DFT results

tetragonal FeMnTi2 (P4/mmm, No. 123), +1.5% biaxial strain parallel to (001)
functional: PBE
density of states within about 0.2 eV of the Fermi level: 0.627 states/eV per atom
mean Fermi velocity: 3.875 10⁵ m/s
spin polarisation near the Fermi level: -49.07 %
largest spin moment on one atom: 0.780 μB
energy relative to the unstrained cell: 6.957 meV/atom
mean in-plane stress, positive in tension: 5.533 GPa

ScInN2 (R-3m)
functional: PBE
volume: 12 Å³/atom

cubic K3Sb (Fm-3m, No. 225), at 0.5 GPa
functional: MACE-MPA-0 (machine-learned potential)
lowest optical phonon at the zone centre (negative if imaginary): 73.35 cm⁻¹

In8GeSiO16 (P-1), at 6 GPa
functional: PBEsol
remark: doubtful
hole mass (harmonic mean over directions): 4.966 m_e